orthorhombic ordered PtSi0.5Ge0.5 [Pmc21] was studied in PBEsol, where its E_form equals -0.58 eV/atom.
Within AM05, monoclinic In5AlP6 [Cm] (remark: doubtful: it includes the strain energy of another functional's geometry) is found to have an E_form of -0.26 eV/atom.
tetragonal LuBi2O4Br [P4/mmm] was studied in PBE, where its E_form equals -2.03 eV/atom.
trigonal ordered SnSe1.25S0.75 [P3m1] was studied in PET-MAD-S 1.6+D3(BJ) (machine-learned potential), where its E_form equals -0.49 eV/atom.
Cs2Ge2Cl3Br3 [Cm] was studied in PET-OMat-S (machine-learned potential), where its E_form equals -1.39 eV/atom.
Within r²SCAN, HfNbPtSe6 [P3m1] (remark: doubtful: it includes the strain energy of another functional's geometry) is found to have an E_form of -0.95 eV/atom.
Within PBE, trigonal WZr7N8 [P-3m1] (remark: doubtful: it includes the strain energy of another functional's geometry) is found to have an E_form of -1.25 eV/atom.
BeTe3 [P-421m] was studied in PBE, where its E_form equals 0.20 eV/atom.
Within MACE-MPA-0 (machine-learned potential), rhombohedral W2Co3Ag [R-3m] is found to have an E_form of 0.45 eV/atom.
monoclinic Fe3CoS2Se2 [Pm] was studied in PBEsol, where its E_form equals -0.37 eV/atom.
orthorhombic K3NiSn4 [Pmmn] was studied in PBE, where its E_form equals -0.19 eV/atom.
Sc8Se3Te [P3m1] was studied in PBE+D3(BJ), where its E_form equals -0.94 eV/atom.
orthorhombic Fe3NiB4 [Pmn21] was studied in SCAN (remark: doubtful: it includes the strain energy of another functional's geometry), where its E_form equals -0.25 eV/atom.
Within revPBE, Ru3Ir2NiCu2 [C222] (remark: doubtful: it includes the strain energy of another functional's geometry) is found to have an E_form of 0.19 eV/atom.
skutterudite LaRu4Sb12 was studied in PET-OMAD-S (machine-learned potential), where its E_form equals -0.35 eV/atom.
K2TaNbO6 [Pm] was studied in r²SCAN+D3(BJ)-ATM, where its E_form equals -2.88 eV/atom.